Simulation summary

Formula & Case & Theory & Remark & Result \\
\hline
interstitially incorporated Be in amorphous W$_{50}$Si$_{20}$N$_{30}$ & largest-void insertion with ionic relaxation, mean of the per-site values & r2SCAN & a learned potential made the glass & magnetic moment of Be at rest 0 Bohr magnetons; first-neighbour distance of the Be atom at its local energy minimum 1.80 Å \\
an extra Be atom in amorphous ZrB2 & relaxed from the largest voids, mean over sites & r2SCAN & a learned potential made the glass & local magnetic moment of Be at the transition state of the lowest-barrier jump 0 Bohr magnetons; closest-atom distance from Be at the transition state of the lowest-barrier diffusion hop 1.83 Å \\